DFT results

| formula | case | theory | remark | thermochemical reaction threshold ΔE(0 K) [eV] |
|---|---|---|---|---|
| the gas-phase dissociative electron attachment e⁻ + BH2(NEtMe) → BH2⁻ + NEtMe | - | CCSD(T)//ωB97X-D3(BJ) | not checked against measurements; a ground state's spin is unsure | 5.38 |
| dissociative electron ionisation of an isolated SiH3I molecule into SiH2I⁺, atomic hydrogen and 2 outgoing electrons | - | B2GP-PLYP-D3(BJ)//ωB97X-D3(BJ) | not checked against measurements | 11.29 |
| gas-phase dissociative ionization e⁻ + Hf(vinyl)Cl3 → HfCl3⁺ + C2H3 + 2 e⁻ | - | CCSD(T)//ωB97X-D3(BJ) | not checked against measurements | 11.51 |
| the gas-phase dissociative ionization e⁻ + InCl2(NH2) → InCl2⁺ + NH2 + 2 e⁻ | - | CCSD(T)//ωB97X-D3(BJ) | not checked against measurements | 11.10 |
| the gas-phase dissociative ionization e⁻ + AlH(NH2) → AlH + NH2⁺ + 2 e⁻ | - | r²SCAN-D4//ωB97X-D3(BJ) | not checked against measurements | 14.34 |
| gas-phase dissociative ionization e⁻ + MoOCl(NMe2) → MoO(NMe2) + Cl⁺ + 2 e⁻ | - | B2GP-PLYP-D3(BJ)//ωB97X-D3(BJ) | not checked against measurements; a ground state's spin is unsure | 17.38 |
| gas-phase dissociative ionization e⁻ + Rh(acac)(C2H4)2 → Rh(acac)(C2H4)⁺ + C2H4 + 2 e⁻ | acac: acetylacetonato | r²SCAN-D4//ωB97X-D3(BJ) | not checked against measurements | 8.83 |
| gas-phase dissociative ionization e⁻ + RhCp(CO)(PF3) → RhCp(CO)⁺ + PF3 + 2 e⁻ | - | PBE0-D3(BJ)//ωB97X-D3(BJ) | not checked against measurements | 9.21 |
| the gas-phase dissociative electron attachment e⁻ + Y(iPr-fmd)2 → Y(iPr-fmd) + iPr-fmd⁻ | iPr-fmd: N,N'-diisopropylformamidinato | r²SCAN-D4//ωB97X-D3(BJ) | not checked against measurements | 2.97 |
| gas-phase ion-pair formation e⁻ + AlMe3(AsH3) → AlMe3⁻ + AsH3⁺ + e⁻ | - | PBE0-D3(BJ)//ωB97X-D3(BJ) | not checked against measurements | 10.08 |
| gas-phase WCl3⁺ production via e⁻ + WCl3(NH2) → WCl3⁺ + NH2 + 2e⁻ | - | r²SCAN-D4//ωB97X-D3(BJ) | not checked against measurements; a ground state's spin is unsure | 11.65 |
| gas-phase ion-pair formation e⁻ + MePO3H2 → CH2P(O)(OH)2⁺ (rearranged) + H⁻ + e⁻ | parent molecule: methylphosphonic acid | r²SCAN-D4//ωB97X-D3(BJ) | not checked against measurements | 11.83 |
| gas-phase dissociative ionization e⁻ + Ta(NtBu)H → TaH⁺ + NtBu + 2 e⁻ | - | CCSD(T)//ωB97X-D3(BJ) | not checked against measurements; a large triples correction; a ground state's spin is unsure; lacks the spin-orbit correction | 13.44 |
| CoCl(PH3) + Cl⁻ channel of DEA to gaseous CoCl2(PH3) | - | ωB97M-V//ωB97X-D3(BJ) | not checked against measurements | -0.16 |
| TaI + I⁻ channel of DEA to gaseous TaI2 | - | PBE0-D3(BJ)//ωB97X-D3(BJ) | not checked against measurements; a ground state's spin is unsure | 0.97 |
| gas-phase dissociative electron attachment e⁻ + WOCl4(NHMe2) → WOCl3(NHMe2)⁻ + Cl | - | B2GP-PLYP-D3(BJ)//ωB97X-D3(BJ) | not checked against measurements; a ground state's spin is unsure | 1.04 |
| the gas-phase ion-pair formation e⁻ + AsH2(iPr) → AsH(iPr)⁺ (rearranged) + H⁻ + e⁻ | - | r²SCAN-D4//ωB97X-D3(BJ) | not checked against measurements | 10.14 |
| dissociative ionization of gaseous Ge(O)H into GeO + H⁺ + 2 e⁻ by electron impact | - | r²SCAN-D4//ωB97X-D3(BJ) | not checked against measurements | 14.46 |
| dissociative ionization of gaseous TiF4(PH3) into TiF3(PH3) + F⁺ + 2 e⁻ by electron impact | - | r²SCAN-D4//ωB97X-D3(BJ) | not checked against measurements | 23.35 |
| gas-phase electron-impact dissociative ionization CaF + e⁻ → Ca⁺ + F + 2e⁻ | - | r²SCAN-D4//ωB97X-D3(BJ) | not checked against measurements | 11.72 |
| the gas-phase dissociative electron attachment e⁻ + SiHFBrI → SiHFBr + I⁻ | - | ωB97M-V//ωB97X-D3(BJ) | not checked against measurements | 0.27 |
| electron-induced dipolar dissociation of gaseous MgI(NH2) into MgI⁺ and NH2⁻ | - | ωB97M-V//ωB97X-D3(BJ) | not checked against measurements | 10.27 |
| gas-phase DEA channel GeH(CH=CH2) + e⁻ → C2H3⁻ + GeH | - | ωB97M-V//ωB97X-D3(BJ) | not checked against measurements | 2.44 |
| I⁻ formation from gaseous RuI2(CO) by electron-induced ion-pair dissociation, leaving RuI(CO)⁺ | - | B2GP-PLYP-D3(BJ)//ωB97X-D3(BJ) | not checked against measurements | 7.69 |
| SiI2 + Br⁻ channel of DEA to gaseous SiBrI2 | - | PBE0-D3(BJ)//ωB97X-D3(BJ) | not checked against measurements | -0.81 |
| gas-phase dissociative electron attachment e⁻ + Ru(EtCp)Et(CO) → RuEt(CO) + EtCp⁻ | - | PBE0-D3(BJ)//ωB97X-D3(BJ) | not checked against measurements | 2.39 |
| gas-phase dissociative ionization e⁻ + AlH2Ph → AlH2 + Ph⁺ + 2 e⁻ | - | CCSD(T)//ωB97X-D3(BJ) | not checked against measurements | 12.25 |
| electron-induced dipolar dissociation of gaseous SiH2(NH2) into SiH2⁺ and NH2⁻ | - | B2GP-PLYP-D3(BJ)//ωB97X-D3(BJ) | not checked against measurements | 11.75 |
| the gas-phase dissociative ionization e⁻ + SbH2Me → SbH2 + CH3⁺ + 2 e⁻ | - | PBE0-D3(BJ)//ωB97X-D3(BJ) | not checked against measurements | 12.35 |
| gas-phase dissociative ionization e⁻ + Si(NEtMe)(OMe)3 → Si(NEtMe)(OMe)2 + OCH3⁺ (rearranged) + 2 e⁻ | - | B2GP-PLYP-D3(BJ)//ωB97X-D3(BJ) | not checked against measurements | 12.42 |
| the gas-phase ion-pair formation e⁻ + MnO(OH)2 → Mn(OH)2⁺ + O⁻ + e⁻ | - | CCSD(T)//ωB97X-D3(BJ) | not checked against measurements; some of this molecule's thresholds have a large triples correction; spin-contaminated | 11.09 |
| dissociative ionization of gaseous TaH2F2 into TaHF2 + H⁺ + 2 e⁻ by electron impact | - | r²SCAN-D4//ωB97X-D3(BJ) | not checked against measurements; a ground state's spin is unsure | 16.60 |